Simulation summary

MnCl2 (Pnnm) | r2SCAN+U+rVV10 fit to orders | magnon bandwidth by the fit to orders 16 meV | Curie-Weiss temperature by the fit to orders -127 K | magnon speed by the fit to orders 6.0 km/s [experiment: MnCl2 (trigonal, R-3m): Curie-Weiss temperature = -3.3 K]
HfTaFe3Be (P-3m1) | r2SCAN meta-GGA | volume 13.2 Å³ per atom
Ni2MnSe3 (P-6m2) | r2SCAN linear response, Monte Carlo | Néel temperature by linear response 597 K
Zr3Pd4Cd (Im-3m), (211) surface | r2SCAN meta-GGA | surface energy 1.46 J/m²